We ran HSE06 on ordered NpAs0.25P0.75 [Im-3m] and found that its electronic density of states near the Fermi level (within about 0.4 eV) is 0.640 states/eV per atom, its near-EF spin polarization is 77.78 % and its max. atomic spin moment ms is 3.574 Bohr magnetons.
When Hf4ZrS8Te2 [P3m1] is calculated with OFR2, the electronic density of states near the Fermi level (within about 0.4 eV) is 0.228 states/eV per atom.
When Se substituting for Te (4-fold site) in Pt4AgTe8 [I-4m2] (1 in 16) is calculated with OFR2, the electronic density of states near the Fermi level (within about 0.4 eV) is 0.412 states/eV per atom.
We ran PBEsol on pašavaite (Pd3Pb2Te2) and found that its electronic density of states near the Fermi level (within about 0.4 eV) is 0.338 states/eV per atom.
We ran optB88-vdW on K substituting for Cs in Cs2WClBr5 [I4mm] (1 in 8) and found that its electronic density of states near the Fermi level (within about 0.4 eV) is 0.842 states/eV per atom.
When a neutral O interstitial in Ca2YCu2 [P4/mbm] (30-atom cell) is calculated with vdW-DF-C09, the electronic density of states near the Fermi level (within about 0.4 eV) is 0.730 states/eV per atom.
When substitutional Sr on the vanadium site (Sr_V) in VPt3 [Pm-3m] (1 in 8) is calculated with r²SCAN, the electronic density of states near the Fermi level (within about 0.4 eV) is 0.862 states/eV per atom, the near-EF spin polarization is 52.07 % and the max. atomic spin moment ms is 1.787 Bohr magnetons.
When substitutional Co on the Fe site (Co_Fe) (site 1 of 2) in dhcp FeH [P63/mmc] (6.25% Co) is calculated with rev-vdW-DF2, the electronic density of states near the Fermi level (within about 0.4 eV) is 0.593 states/eV per atom, the near-EF spin polarization is -36.61 %, the net μ_spin per cell is 32.06 Bohr magnetons and the max. atomic spin moment ms is 2.266 Bohr magnetons.
When neutral antisite Au on the Ca sublattice (Au_Ca) in Ca2AuCuP2 [P-6m2] (24-atom cell) is calculated with r2SCAN+SOC (remark: doubtful: the average over energy may be far from the value at the Fermi level itself, and can even change the other way), the electronic density of states near the Fermi level (within about 0.4 eV) is 0.114 states/eV per atom.
We ran HSE06 on Cu2ZnO3 [Pmmn] and found that its electronic density of states near the Fermi level (within about 0.4 eV) is 0.225 states/eV per atom.
We ran HISS on a neutral V vacancy (site 2 of 2) in V2W [P63/mmc] (36-atom cell) and found that its electronic density of states near the Fermi level (within about 0.4 eV) is 0.432 states/eV per atom.
When Li substituting for Nb (7-fold site) in Nb5Se4 [I4/m] (1 in 15) is calculated with optB88-vdW, the electronic density of states near the Fermi level (within about 0.4 eV) is 0.479 states/eV per atom.
When Mg substituting for Zn (6-fold site) in ScZn2 [P63/mmc] (1 in 24) is calculated with HISS, the electronic density of states near the Fermi level (within about 0.4 eV) is 0.507 states/eV per atom.
We ran rVV10 on 2H-TaS2 [P63/mmc] and found that its electronic density of states near the Fermi level (within about 0.4 eV) is 0.654 states/eV per atom.
We ran r²SCAN on Hf2W10Mo9C21 [P3] (middle pair) and found that its electronic density of states near the Fermi level (within about 0.4 eV) is 0.298 states/eV per atom.
When substitutional Au on the Ag site (Au_Ag) (site 1 of 2) in Pt3Ag4 [R3] (1 in 16) is calculated with vdW-DF3-opt2, the electronic density of states near the Fermi level (within about 0.4 eV) is 0.667 states/eV per atom.
When substitutional Sc on the Hf site (Sc_Hf) in Hf2Ga2Al [P4/mbm] (1 in 16) is calculated with HSE06, the electronic density of states near the Fermi level (within about 0.4 eV) is 0.315 states/eV per atom.
We ran r²SCAN on neutral antisite Sb on the Ga sublattice (Sb_Ga) in Ni5Ga2Sb [I4/mmm] (32-atom cell) and found that its electronic density of states near the Fermi level (within about 0.4 eV) is 0.508 states/eV per atom.
When neutral interstitial N (N_i) in La2Ag3Cu2 [C2/m] (28-atom cell) is calculated with LDA, the electronic density of states near the Fermi level (within about 0.4 eV) is 0.569 states/eV per atom.
We ran r2SCAN+SOC on neutral antisite La on the Ba sublattice (La_Ba) in BaLaTe2 [R3m] (28-atom cell) and found that its electronic density of states near the Fermi level (within about 0.4 eV) is 0.572 states/eV per atom.
We ran PBEsol on substitutional P on the O site (P_O) in CuO [P42/mmc] (5% P) and found that its electronic density of states near the Fermi level (within about 0.4 eV) is 0.513 states/eV per atom.
We ran HSE06 on Pb substituting for Ga in Ca2GaAl [Cmcm] (1 in 8) and found that its electronic density of states near the Fermi level (within about 0.4 eV) is 0.468 states/eV per atom.
We ran PBEsol on substitutional Sb on the Bi site (Sb_Bi) (12-fold site) in Ba2GaBi5 [I4mm] (1 in 20) (remark: doubtful) and found that its electronic density of states near the Fermi level (within about 0.4 eV) is 0.467 states/eV per atom.
We ran vdW-DF2 on neutral interstitial H (H_i) in beta-Hg (32-atom cell) (remark: doubtful) and found that its electronic density of states near the Fermi level (within about 0.4 eV) is 0.188 states/eV per atom.